Simulation summary

The C interstitial in Y3Al5O12 garnet was studied in HSE06 (remark: a lower state may be missing; this method missed its lab check), where its highest stable charge equals 4 e and its lowest stable charge equals -2 e.

Within RPBE//rev-vdW-DF2, CCHCCHC* dissociation into CHCCHC* and C* on Ru(10-11) (remark: not checked against measurements) is found to have a reaction energy (each species adsorbed separately) of -0.72 eV.

Within transition-state theory on r²SCAN+rVV10, bis(cyclopentadienyl)dihydridomolybdenum adsorbed on bare TiN(100) (1.16 nm² cell) (remark: not checked against measurements; crowded by its periodic images; the adsorbed molecule has a nearly broken bond) is found to have a Arrhenius activation energy of molecular desorption (250 °C) of 2.17 eV, a log10 of the prefactor of molecular desorption in s⁻¹ (250 °C) of 18.0, a log10 of the rate constant of molecular desorption in s⁻¹ (150 °C) of -7.9, a log10 of the rate constant of molecular desorption in s⁻¹ (250 °C) of -2.9, a log10 of the rate constant of molecular desorption in s⁻¹ (350 °C) of 0.4 and a log10 of the rate constant of molecular desorption in s⁻¹ (450 °C) of 2.8.

Within HSE06 on r²SCAN geometries, an In atom (with a share of the trapped electrons; neighbours O at 2.10, 2.19 and 2.23 Å; nearest metal Zn at 2.65 Å; 2.6 Å from the defect) at interstitial H (charge -1; as a hydroxyl; nearest metals Ga at 2.4 Å, In at 2.6 Å, In at 2.6 Å, Zn at 3.0 Å and Ga at 3.2 Å) in amorphous InGaZnO4 generated with a cooling rate of 270 K/ps (remark: such values missed their lab check, which had only other elements; a learned potential made the glass; it may ionize in a larger cell; metals trap two of the electrons, and in HSE06 such forms are almost never as stable as charge +1; includes a lasting rearrangement of the glass) is found to have a quadrupole coupling C_Q of ¹¹⁵In of 311 MHz and a field-gradient asymmetry η of 0.71.

Within r2SCAN, Hf on the Ga site in hexagonal GaN (q = +1) is found to have an on-site force constant of Hf (softest direction) of 27.2 eV/Å², an on-site force constant of Hf (intermediate direction) of 31.7 eV/Å² and an on-site force constant of Hf (stiffest direction) of 31.7 eV/Å².

An In atom (bonded to 6 O; 2.65 Å from the defect) at interstitial H (charge +1; as a hydroxyl; nearest metals In at 2.5 Å, In at 2.7 Å, Zn at 2.7 Å, In at 2.9 Å and In at 3.1 Å) in a-In–Ga–Zn–O with cation ratio In:Ga:Zn = 10:1:1 was studied in HSE06 on r²SCAN geometries (remark: such values missed their lab check, which had only other elements; a learned potential made the glass), where its quadrupole coupling C_Q of ¹¹⁵In equals -148 MHz.

Within r²SCAN+rVV10, the band of the rock of CH3 bonded to C (mixed with the rock of CH2 bonded to C and N; the 3rd highest in wavenumber of 3 such; one mode per cell) at the reacting site after the step O-H* + Hf(NEtMe)4 → O-Hf(NEtMe)3* + HNEtMe on SiO2(101) (α-cristobalite, 4.9 single silanols/nm²) (cell area 1.6 nm²) (remark: the product may have lower forms) is found to have a share of the named motion in the band of 46 %.

the first transition state in the aqueous cleavage of the Si-O bond of Si(CH2SiH3)(OH)2-OSiH3 (a cluster model of a low-k film or a silane's monolayer) by H3PO4 (3 further explicit waters, etchant at 1 mol/L, associative path; at this point: Si-O forms) was studied in B3LYP-D4/C-PCM, where its Si-O distance (bond to the leaving group) equals 1.695 Å, its magnitude of the imaginary frequency equals 83 cm-1, its Si-O distance (forming bond) equals 2.215 Å and its angle between the forming bond and the bond to the leaving group equals 176 degrees.

Within r2SCAN, the F_Cu–P_Cu defect pair in Cu [Fm-3m] (108-site supercell, pair separation 3.93 Å, lattice-site separation 4.37 Å, 2 common host neighbors) is found to have a shortest P-Cu distance of 2.51 Å and a displacement of P off the lattice site of 0.01 Å.

F bound to the Ta vacancy in TaN [P-6m2] (F coordinated by 2 Ta and 4 N, vacancy formation energy included, F from HF releasing H2, removed Ta referenced to elemental Ta) was studied in r²SCAN+rVV10 on rescaled r²SCAN geometries (remark: not checked against measurements), where its solution energy (without zero-point energy) equals 4.00 eV and its solution energy (with zero-point energy from r2SCAN) equals 3.98 eV.

the gas-phase reaction GeHEt3 → GeEt3 + H was studied in ωB97M(2)//PBE0-D3(BJ), where its bond dissociation enthalpy at 298 K equals 359.4 kJ/mol.

Within DD-PBE0, N-doped amorphous Ga-Zn-O (one N_O, Ga:Zn = 1:2) (at an O position whose bonds measured 1.86 and 1.87 Å to Ga and 2.00 Å to Zn before the defect was introduced) (remark: a learned potential made the glass; not checked against measurements, and a related check on crystals missed; a single hole may be bound too weakly; one site in one model) is found to have an effective correlation energy U of -0.08 eV.

Within DD-r²SCAN, the Ta interstitial in 4H-SiC (most favourable atomic arrangement for each defect charge) (remark: not checked against measurements) is found to have a relaxation volume (charge +2, Fermi level at the valence band top) of 18.2 Å³, a relaxation volume (charge +2, Fermi level at the conduction band bottom) of 19.1 Å³, a slope of the formation energy with tensile biaxial strain in the (001) plane (charge +2, Fermi level at the valence band top) of -481 meV/%, a slope of the formation energy with tensile strain under uniaxial stress along [100] (charge +2, Fermi level at the valence band top, minimum over orientations) of -207 meV/% and a slope of the formation energy with tensile strain under uniaxial stress along [100] (charge +2, Fermi level at the valence band top, maximum over orientations) of -184 meV/%.

A C atom (bonded to O and W, and to 3 Mo of the surface; C-O 1.26 Å, C-W 2.23 Å, C-surface Mo 2.08 to 2.60 Å) of intact adsorbed W(CO)6 on bare Mo(110) surface (adsorbed at a surface density of 0.89 × 10¹⁴ per cm²) was studied in r²SCAN on r²SCAN+rVV10 geometries (remark: partly dissociated, with a bond stretched by over 18%), where its Bader charge of C (ground state) equals 0.15 e, its Bader charge of C (with the core hole, counting its charge) equals -0.48 e and its adsorbate's gain of Bader electrons with the core hole (which overstates the charge transfer) equals 1.05.

Within r2SCAN, Ta/N co-substituted polar orthorhombic HfO2, Ta at 6.25% of the cation sublattice and N at 3.12% of the anion sublattice (cell and ions relaxed to zero stress, single Hf30Ta2O62N2 SQS cell, single-domain state, 1 along the long axis, 3 along P measured from the fluorite phase) (remark: not checked against measurements) is found to have an elastic constant C44 of 97 GPa, an elastic constant C55 of 92 GPa and an elastic constant C66 of 134 GPa.

the transformation of H2O plus Si(OH)2(NHSiH3)(CH2SiH3) into SiH3(NH2) plus Si(OH)3(CH2SiH3) under aqueous conditions (non-ionized species at 1 mol·L⁻¹ in pure water, solvent not modeled explicitly) was studied in PBE0-D3(BJ)/SMD//B3LYP-D4 (remark: checked against only a few measurements), where its Gibbs energy of reaction at 25 °C equals -34.0 kJ/mol.

The reaction N-H* + WOCl4 → N-WOCl3* + HCl on a-Si3N4 with an areal density of 4.3 per nm² for NH2 and 4.3 per nm² for NH (1.16 nm² supercell, gas pressure 10 Pa) was studied in transition-state theory on optB88-vdW//r²SCAN+rVV10 (remark: r2SCAN+rVV10 missed its lab check on sticking probabilities; its edge-sharing tetrahedra may be unusually reactive; one patch of a glass that a learned potential made; the saddle may be that of another motion; the slab has a lower form), where its log10 of the reverse rate constant in s⁻¹ (250 °C) equals 12.2 and its log10 of the reaction probability per collision (250 °C) equals 0.0.

the gas-phase reaction Sc(MeCp)3 + H2O → Sc(MeCp)2(OH) + MeCpH was studied in r²SCAN-D4//PBE0-D3(BJ) (remark: not checked against measurements), where its reaction enthalpy at 298 K equals -47.6 kJ/mol.

Within B2GP-PLYP-D3(BJ)//ωB97X-D3(BJ), the gas-phase dissociative ionization e⁻ + Nb(NtBu)Br2 → NbBr2⁺ + NtBu + 2 e⁻ (remark: not checked against measurements) is found to have a thermochemical threshold energy at 0 K of 13.62 eV.

gaseous Ru3(CO)12 (from the crystal with space group P21/c, 4 formula units per primitive cell) was studied in rev-vdW-DF2, where its dipole moment equals 0.01 D, its lowest harmonic wavenumber equals 26 cm-1, its mean Ru-C bond length equals 1.929 Å and its mean Ru-Ru bond length equals 2.864 Å.

Within CCSD(T)//ωB97X-D3(BJ), the gas-phase dissociative ionization e⁻ + SnH2(NCMe) → SnH2 + MeCN⁺ + 2 e⁻ (NCMe: acetonitrile) (remark: not checked against measurements) is found to have a thermochemical threshold energy at 0 K of 12.71 eV.

the reaction TaCp(CO)4* → Ta(cyclo[CCHCHCHCH])(CO)4* + H* on Al-terminated Al3Ta(110) was studied in r²SCAN+rVV10//rev-vdW-DF2 (remark: the same calculation in rev-vdW-DF2 missed its lab check), where its activation barrier from the adsorbed reactant equals 1.62 eV and its energy of the transition state relative to the gas-phase reactant equals 0.69 eV.

The ligand transfer F* + Si(CH3)4 → CH3* + SiF(CH3)3, which hands CH3 to a top Al atom (originally bonded to 5 F) on amorphous AlF3 (a-AlF3) (1.39 nm² surface cell) was studied in RPBE//r²SCAN+rVV10 (remark: not checked against measurements; one site of one small amorphous model), where its adsorption energy before reaction (negative if bound) equals 0.00 eV, its reaction energy (from the separated reactants to the separated products) equals 0.23 eV, its reaction energy (from the separated reactants to the adsorbed products, before desorption) equals 0.74 eV and its desorption energy of the gaseous product equals -0.51 eV.

polar Pca2₁ ZrO2 containing Ba on 3.12% of cation sites together with compensating O-site vacancies on 1.56% of O sites ((111) epitaxial film, biaxial strain of -1%, alloy modelled by one Zr31BaO63 SQS, spatially uniform switching by oxygen transit through the metal planes, via Pbcm) was studied in PBEsol (remark: not checked against measurements), where its switching barrier equals 123.2 meV per formula unit, its energy of the reversed state relative to the start, with the dopants left in place equals -2.3 meV per formula unit and its spontaneous polarization (half the charge switched along c) equals 62.2 μC/cm².